{"compound": "Zr2Ir3In2", "space_group": "R-3m", "system": "neutral v_Zr, 28-atom supercell, referenced to the pure elements", "method": "PET-OMat-S (machine-learned potential)", "formation energy E_f [eV]": 3.7}